First-principles data

Q: What does HSE03 give for InGaCdO4 [R3m] (on the lattice of InGaZnO4)?
A: The computed band gap E_g is 2.44 eV.

Task: estimate the LDA+U+SOC result for BaNdMn2O6 [P4/mmm].
Answer: magnetization M 0.96 μ_B/atom